Computed values

DFT-LDA run on NbWS2Se2, sheet (remark: doubtful) finished: work function = 5.57 eV
DFT (PBE) run on TaVAs₂Br₂, ultrathin sheet, +1% in-plane biaxial strain (remark: doubtful) finished: work function = 3.93 eV
r2SCAN meta-GGA run on VWS₄, ultrathin sheet, -3% in-plane biaxial strain finished: work function = 5.92 eV
RPBE run on FeI₂, ultrathin sheet, -2.4% in-plane biaxial strain finished: work function = 4.70 eV
DFT (PBEsol) run on VS₂, ultrathin sheet, uniaxial strain εyy = +0.75%, y in-plane and ⊥ shortest lattice vector finished: work function = 5.48 eV
DFT-LDA run on As, ultrathin sheet finished: work function = 4.18 eV
r2SCAN meta-GGA run on WTaSe₄, ultrathin sheet, uniaxial ε = +2.4% along the shortest lattice translation finished: work function = 5.46 eV
r2SCAN meta-GGA run on TaFeSe₄, ultrathin sheet, uniaxial ε = +1.2% along the shortest lattice translation finished: work function = 5.05 eV
DFT-LDA run on MoReS4, sheet, +1% uniaxial strain along a shortest lattice vector, other dimensions held finished: work function = 4.71 eV
DFT-LDA run on ReMoTe₄, ultrathin sheet, uniaxially strained by +2.4% along a shortest lattice vector, transverse dimensions unchanged finished: work function = 4.68 eV
DFT (PBE) run on ZrSeTe, ultrathin sheet (remark: doubtful) finished: work function = 4.87 eV
DFT (PBE) run on Sn₂S₂SeTe, ultrathin sheet (remark: doubtful) finished: work function = 5.03 eV
DFT (PBE) run on MoS2, sheet finished: work function = 5.78 eV
DFT (PBEsol) run on SnTi₃Se₈, ultrathin sheet, -1% in-plane biaxial strain finished: work function = 5.26 eV
DFT (PBE) run on C, ultrathin sheet finished: work function = 4.25 eV
DFT (PBEsol) run on MoSeTe, ultrathin sheet, -1.5% in-plane biaxial strain (remark: doubtful) finished: work function = 4.75 eV